Computed values

Task: estimate the r2SCAN result for Ge2NbTi3 (P-62m, No. 189).
Answer: volumetric mass density 6.47 g/cm³, energy relative to competing phases -4 meV/atom, crystal binding energy relative to isolated atoms 5.37 eV atom⁻¹ and DOS at the Fermi level 0.34 per eV per atom

Task: estimate the r2SCAN result for N5ScSi3 (Pbca, No. 61).
Answer: volumetric mass density 3.32 g/cm³, energy relative to competing phases 51 meV/atom and crystal binding energy relative to isolated atoms 6.10 eV atom⁻¹

Task: estimate the r2SCAN result for pyrite-type MgTe2.
Answer: volumetric mass density 5.22 g/cm³, energy relative to competing phases -6 meV/atom and crystal binding energy relative to isolated atoms 2.80 eV atom⁻¹

Q: What does r2SCAN give for HfMgMn2 (I4/mmm, No. 139)?
A: The volumetric mass density is 7.29 g/cm³, the energy relative to competing phases is 252 meV/atom, the crystal binding energy relative to isolated atoms is 3.52 eV atom⁻¹ and the DOS at the Fermi level is 0.50 per eV per atom.

Q: What does r2SCAN give for Cs2O7Se2 (P21, No. 4)?
A: The volumetric mass density is 4.07 g/cm³, the energy relative to competing phases is -24 meV/atom and the crystal binding energy relative to isolated atoms is 3.60 eV atom⁻¹.

Q: What does r2SCAN give for Al2InMn (I4/mmm, No. 139)?
A: The volumetric mass density is 5.46 g/cm³, the energy relative to competing phases is 194 meV/atom, the crystal binding energy relative to isolated atoms is 3.21 eV atom⁻¹ and the DOS at the Fermi level is 0.38 per eV per atom.

Task: estimate the r2SCAN result for AlFeGaN4Sc (Cm, No. 8).
Answer: volumetric mass density 4.69 g/cm³, energy relative to competing phases 96 meV/atom and crystal binding energy relative to isolated atoms 5.34 eV atom⁻¹

Q: What does r2SCAN give for AlFeGe2 (P42/mnm, No. 136)?
A: The volumetric mass density is 5.82 g/cm³, the energy relative to competing phases is 275 meV/atom, the crystal binding energy relative to isolated atoms is 3.85 eV atom⁻¹ and the DOS at the Fermi level is 0.38 per eV per atom.